First-principles data

When the band of the Hf-O stretch of O bonded to Hf and Si (mixed with the Si-O stretch of O bonded to Hf and Si; one mode per cell) at the reacting site after the step Hf-O-H* + SiH3(NiPr2) → Hf-O-SiH3* + HNiPr2 (earlier: HfCl4 binds at O-H and loses Cl as HCl, then H2O replaces the grafted group's Cl with OH, releasing HCl (three times)) on alpha-cristobalite SiO₂ (101) surface carrying 4.9 × 10¹⁴ single silanols/cm² (1.6 nm² per periodic cell) is calculated with rev-vdW-DF2 (remark: the product may have lower forms), the average length of the bonds undergoing the stretching vibration is 1.933 Å.
We ran rev-vdW-DF2 on the band of the Mo-O stretch of O bonded to three Hf and Mo (mixed with the symmetric Mo-F stretch of F bonded to Hf and Mo; one mode per cell) at the reacting site after the step O-H* + MoF6 → O-MoF5* + HF on hydroxylated m-HfO₂(1̄11) surface (OH coverage: 2.3 nm⁻² terminal, 2.3 nm⁻² bridging) (1.3 nm² per periodic cell) (remark: other bonds also changed, which the equation doesn't show; the product may have lower forms) and found that its average length of the bonds undergoing the stretching vibration is 2.050 Å.
We ran PBEsol on the band of the O-H stretch of hydrogen-bonded OH bonded to Si (one mode per cell) at the reacting site after the step O-H* + HfCl4 → O-HfCl3* + HCl on β-Si3N4(0001) with 6.0 OH and 6.0 NH per nm² (1.5 nm² cell) (remark: the product may have lower forms) and found that its average length of the bonds undergoing the stretching vibration is 0.992 Å.
We ran PBEsol on the band of the symmetric C-H stretch of CH3 bonded to Si (one mode per cell) at the reacting site after the step SiHMe3 → SiMe3* + H* on Ru(0001) with no preadsorbed species (1.0 nm² per periodic cell) (remark: the product may have lower forms) and found that its average length of the bonds undergoing the stretching vibration is 1.104 Å.